DFT results

Within TASK, Sc2Au2SeS3 [No. 8] is found to have a calculated direct band gap of 2.418 eV.
Ba3NF3 [No. 11] was studied in HSE06, where its calculated E_g equals 2.30 eV.
Rb2PdF3I [Amm2] was studied in optB88-vdW, where its average volume per atom equals 23.2 Å3/atom.
SnCdSe [No. 156] was studied in HSE06, where its calculated E_g equals 0.00 eV.